## CuInTeS (Cc)
HSE06 hybrid DFT results
calculated minimum direct band gap: 1.11 eV
ρ: 5.46 g/cm^3
ΔE vs. competing phases: 27 meV atom⁻¹

## cubic LaAlO3 (Pm-3m)
HSE06 hybrid DFT results
calculated minimum direct band gap: 5.02 eV
calculated band gap in the presence of spin-orbit coupling: 4.85 eV
expt.: LaAlO3 (amorphous): band gap = 5.6 eV; LaAlO3 (perovskite, R-3c): band gap = 5.6 eV

## SrCu₂GeS₄ (I4̄2m)
HSE06 hybrid DFT results
calculated minimum direct band gap: 1.87 eV

## K₃Tb(PO₄)₂ (P2₁/m)
HSE06 hybrid DFT results
remark: 4f levels left out
calculated minimum direct band gap: 7.06 eV
calculated band gap in the presence of spin-orbit coupling: 6.99 eV

## Cd3SbBr2Cl (Pm)
HSE06 hybrid DFT results
calculated minimum direct band gap: 1.44 eV

## wurtzite-stannite Cu2CdGeS4 (Pmn21)
r²SCANh results
calculated minimum direct band gap: 1.55 eV
ρ: 4.62 g/cm^3
ΔE vs. competing phases: -16 meV atom⁻¹
expt.: band gap = 2.05 eV (orthorhombic), density = 4.6067 g/cm³ (orthorhombic, from X-ray cell)

## ordered Sn₀.₇₅Ge₀.₂₅O₂ (P3₂21)
HSE06 hybrid DFT results
calculated minimum direct band gap: 4.00 eV
ρ: 4.51 g/cm^3
ΔE vs. competing phases: 264 meV atom⁻¹

## zinc-blende BAs
r²SCANh results
calculated minimum direct band gap: 3.98 eV
ρ: 5.24 g/cm^3
ΔE vs. competing phases: 7 meV atom⁻¹
expt.: smallest direct gap = 4.12 eV (298 K, ellipsometry), density = 5.22 g/cm³

## SrTe2 (I4/mcm)
HSE06 hybrid DFT results
calculated minimum direct band gap: 2.05 eV

## Sr₂CuO₂Br (R3̄m)
HSE06 hybrid DFT results
calculated minimum direct band gap: 4.27 eV
ρ: 4.33 g/cm^3
ΔE vs. competing phases: -50 meV atom⁻¹

## SiNCl (Pca2₁)
HSE06 hybrid DFT results
calculated minimum direct band gap: 7.00 eV

## NaNiB₃O₇ (Cmme)
r²SCAN+U results
calculated minimum direct band gap: 0.78 eV